| Crystal | Space group | Case | Functional | Remark | Result |
|---|---|---|---|---|---|
| MgCN2 | R-3m, No. 166 | +1.5% shear strain between [11-20] and [1-100] | BEEF-vdW | - | strain energy 0.416 meV per atom; shear component of the stress tensor 0.758 GPa |
| tetragonal PbTiO3 | - | +1.5% uniaxial strain along [110] | HSE06 | - | calculated VBM–CBM gap 2.94 eV |
| RuCo8 | I4/mmm | - | HSE06 | doubtful: the cell isn't fully relaxed | density of states N(E) averaged over approximately EF ± 0.2 eV 0.300 states/eV per atom; spin polarization ratio near the Fermi energy -30.62 %; largest atomic spin magnetic moment 2.190 μB |
| Ti2MoRu intermetallic | Fm-3m, No. 225 | - | r2SCAN | - | ΔHf -0.41 eV atom⁻¹ |